Computed values

When single Na atom on freestanding 1H-TaS₂ monolayer with one S vacancy in the top S layer (adsorption site on approach from below) is calculated with rev-vdW-DF2, the Bader charge of Na is 0.90 e, the Hirshfeld moment of Na is 0.00 μB, the net spin moment is 0 μB and the shortest Na-S distance is 2.74 Å.
We ran r2SCAN on Na interstitial in a-Ta₇₅Si₂₅ (relaxed from the largest voids, site-averaged) (remark: a learned potential made the glass) and found that its Bader charge of Na (at the easiest hop's saddle) is 0.70 e, its Bader volume of Na (at the easiest hop's saddle) is 6.7 Å³, its magnetic moment of Na (at the easiest hop's saddle) is 0.0 μB and its distance from Na to its nearest atom (at the easiest hop's saddle) is 2.52 Å.
When Na (single atom) / free-standing pristine 1L 1H-WSe₂ (at the relaxed adatom position) is calculated with r2SCAN+rVV10, the Bader charge of Na is 0.90 e and the shortest Na-Se distance is 2.86 Å.
We ran r2SCAN on a single Na impurity in porous organosilicate glass (SiCOH) with methyl groups numbering two-thirds of the Si atoms (q = 0, average of the lowest-energy sites of the cells) (remark: the glass is a bond-switching model) and found that its Bader charge of Na is 0.25 e and its net spin moment is 1 μB.
We ran r2SCAN on sodium in place of an tantalum atom in amorphous Ru₃₇Ta₃₇N₂₆ (sample mean, one value per site) (remark: a learned potential made the glass) and found that its Bader charge of Na is 0.82 e, its Bader volume of Na is 7.8 Å³, its magnetic moment of Na is 0.0 μB and its distance from Na to its nearest atom is 2.20 Å.
When Na interstitial in a-AlN (q = +1 e, averaged over the simulation cells) is calculated with r2SCAN (remark: a learned potential made the glass), the Bader charge of Na (at the start of migration) is 0.83 e, the net spin moment (at the start of migration) is 0 μB, the distance from Na to its nearest atom (at the start of migration) is 2.34 Å and the strain energy of the glass (at the start of migration) is 0.66 eV.
We ran r2SCAN+rVV10 on one Na atom on free-standing monolayer 1T-PtSe2 with one Se vacancy in the upper face (where it lands from above) and found that its Bader charge of Na is 0.87 e, its Hirshfeld moment of Na is 0.01 μB, its net spin moment is 1 μB and its shortest Na-Pt distance is 2.99 Å.
We ran r2SCAN on Na interstitial in a-Al₂SiO₅ (q = +1, average of the lowest-energy sites of the cells) (remark: a learned potential made the glass) and found that its Bader charge of Na is 0.90 e and its net spin moment is 0 μB.
When one Na atom on free-standing pristine graphene, at 6% biaxial tension (where it lands) is calculated with r2SCAN+rVV10, the Bader charge of Na is 0.92 e and the shortest Na-C distance is 2.65 Å.
When sodium on the silicon site in MoSi₂ [I4/mmm] is calculated with r2SCAN, the Bader charge of Na is 0.72 e, the magnetic moment of Na is 0.0 μB, the relaxation volume is 6.5 Å³, the shortest Na-Si distance is 2.60 Å and the shortest Na-Mo distance is 2.72 Å.
When an extra Na atom in hydrogenated amorphous carbon (a-C:H) with 36% H (charge 0, mean over cells) is calculated with r2SCAN (remark: the glass is a bond-switching model; charge or spin leaves the guest in some cells), the Bader charge of Na (at the transition state of migration) is 0.87 e, the net spin moment (at the transition state of migration) is 1 μB, the distance from Na to its nearest atom (at the transition state of migration) is 1.94 Å and the strain energy of the glass (at the transition state of migration) is 0.88 eV.
We ran r2SCAN on interstitial Na in a-SiCN:H with 39 at.% H (q = +1, average of the lowest-energy sites of the cells) (remark: the glass is a bond-switching model) and found that its Bader charge of Na is 0.90 e and its net spin moment is 0 μB.